| crystal | case | method | remark | energy of the transition state with respect to the separated reactants [eV] | ΔE‡ (from the adsorbed state) [eV] |
|---|---|---|---|---|---|
| amorphous SiO2 with 4.1 OH per nm² | reaction [C4H10O3P]* + Mo(CO)6 → [C4H10O3P]Mo(CO)5* + CO at a full inhibitor layer of butylphosphonic acid (bound by BuPO3H2 + OH* → PC4H10O3* + H2O; 3.4 per nm²), 1.45 nm² cell | rev-vdW-DF2//r2SCAN+rVV10 | not checked against measurements; an unconfirmed saddle; one patch of a glass that a learned potential made; the slab has a lower form | 0.84 | 1.49 |